Calculated properties

Within rev-vdW-DF2, Mo(cyclo[CCHCHCHCHCH]) adsorbed on Si-terminated hexagonal MoSi2(10-11) is found to have a shortest bond from adsorbate Mo to surface Si of 2.50 Å, a shortest bond from adsorbate Mo to surface Mo of 2.85 Å, a shortest bond from adsorbate C to surface Si of 1.89 Å, a longest Mo-C bond length within the adsorbate of 2.36 Å and a longest C-C bond length within the adsorbate of 1.45 Å.